formula & symmetry & theory & result \\
\hline
Zn3BeO4 (zinc beryllium oxide) & I-42m & r2SCAN & average Bader volume of Zn 10.1 Å³; average Bader volume of Be 1.4 Å³; average Bader volume of O 12.7 Å³ \\
AgPb2Cl5 (silver lead chloride) & C2/c & r²SCAN+rVV10 & mean net atomic charge of Ag from Bader analysis 0.60 e; mean net atomic charge of Pb from Bader analysis 1.37 e; mean net atomic charge of Cl from Bader analysis -0.67 e \\